| Crystal | Space group | Method | Formation energy from the elements [eV/atom] |
|---|---|---|---|
| orthorhombic Mg$_2$CdO$_3$ | Immm | vdW-DF-cx | -2.32 |